DFT results

formula, system, functional, remark, "q(E_F = E_VBM), Al0.25Ga0.75N [e]", lowest-energy charge state with the Fermi level at the Al0.25Ga0.75N CBM [e]
N dangling bond (backed by two Si) with Se in place of the N near the interface of Si3N4 on the polar faces of Al0.25Ga0.75N, "1.8 Å into the amorphous Si3N4 from interface 2, the N face, (000-1), of Al0.25Ga0.75N against Si3N4", TASK, one site in one model; shallow levels aren't counted, 1, 0.00